First-principles data

r²SCAN+D4 run on LaAu6Si2 (space group P4/mmm), neutral La interstitial, 36-atom cell, from the pure elements (remark: doubtful: it includes the strain energy of another functional's geometry) finished: formation energy = 1.61 eV
PET-OMAD-S (machine-learned potential) run on Mg3La3Ir2Au (space group P-62m), (10-10) surface, 6.5 Å film finished: γ_surf = 1.03 J/m²
DD-PBE0 run on monazite-type LaAsO4 (space group P21/c, monoclinic), substitutional Si impurity at the As site, 1 in 4 finished: theoretical widest gap in the density of states around E_F = 4.250 eV, theoretical E_LUMO − E_HOMO = 3.196 eV, net spin magnetic moment per cell = 1 μ_B, largest local magnetic moment (spin contribution) = 0.710 μ_B
sX-LDA run on Rb2HOCl (100) (space group P21/m, monoclinic), 12.5 Å film finished: theoretical E_g = 4.39 eV